When Br4F2Hf3N6S8W4Zr3 (#146) is calculated with r²SCAN, the volume is 19.3 Å³ per atom. We ran r2SCAN+rVV10 on CuRbS3Si (#15) and found that its volume is 22.2 Å³ per atom. When hexagonal Bi2Ge2Te5 is calculated with rev-vdW-DF2, the volume is 31.2 Å³ per atom. When BeCo3Ta2 (#194) is calculated with r²SCAN, the volume is 12.1 Å³ per atom.